Simulation summary

With MS0, we obtain for S substituting for O (SO) in rhombohedral Ca4PdO6 (space group R-3c) (1 of 24 replaced) a computed largest gap near E_F of 2.517 eV and a computed occupied-unoccupied gap of 2.517 eV.
Calculations on a neutral Li-on-Ag antisite defect (LiAg) (site 1 of 2) in rhombohedral LiAg2BiCl6 (space group R3) (30-site supercell) with DSH yield a computed largest gap near E_F of 5.340 eV and a computed occupied-unoccupied gap of 5.340 eV.
With hybrid DFT (HSE06), we obtain for Se substituting for O (SeO) (4-fold site) in monoclinic lutetium tantalate (LuTaO4) (space group P2/c) (1 of 16 replaced) a computed largest gap near E_F of 4.432 eV and a computed occupied-unoccupied gap of 4.432 eV.
With B3PW91, we obtain for B substituting for Al in β-Al2TiO5 (space group Cmcm) (1 in 12) a computed largest gap near E_F of 4.986 eV and a computed occupied-unoccupied gap of 4.986 eV.
Calculations on a neutral Mg-on-Cd antisite defect (MgCd) (site 3 of 4) in monoclinic MgCd2SeTe2 (space group Cm) (36-site supercell) with hybrid DFT (HSE06) yield a computed largest gap near E_F of 1.920 eV and a computed occupied-unoccupied gap of 1.920 eV.
With hybrid DFT (HSE06), we obtain for a neutral Ga-on-As antisite (site 3 of 5) in Ga7As5Sb2 (space group P1) (28-atom cell) a computed largest gap near E_F of 0.608 eV and a computed occupied-unoccupied gap of 0.000 eV.
With DD-PBE0, we obtain for a neutral Se-on-Te antisite defect (SeTe) in monoclinic Rb2TeSe2 (space group Cc) (30-site supercell) a computed largest gap near E_F of 1.600 eV and a computed occupied-unoccupied gap of 1.600 eV.
With DFT (r2SCAN), we obtain for tetragonal Li2BaGeO4 (space group I-42m) a computed largest gap near E_F of 4.609 eV and a computed occupied-unoccupied gap of 4.609 eV.
With hybrid DFT (HSE06), we obtain for trigonal Mg3Nb6O11 (space group P-3m1) a computed largest gap near E_F of 1.230 eV and a computed occupied-unoccupied gap of 1.230 eV.
With DFT (r2SCAN), we obtain for Al substituting for Zn in CdZnGeSe4 (space group I-4) (1 in 5) a computed largest gap near E_F of 1.159 eV and a computed occupied-unoccupied gap of 0.000 eV.
Calculations on Ge substituting for B (GeB) in monoclinic GaAlBN3 (space group P21) (1 of 6 replaced) with DFT-PBEsol (remark: doubtful: the cell isn't fully relaxed) yield a computed largest gap near E_F of 2.904 eV and a computed occupied-unoccupied gap of 0.000 eV.
Calculations on a neutral missing Mg atom (VMg) (next to 1 Se and 3 Te) in rhombohedral ordered Mg0.4Zn0.6Se0.8Te0.2 (space group R3m) (40-site supercell) with DFT-PBEsol (remark: doubtful) yield a computed largest gap near E_F of 0.623 eV.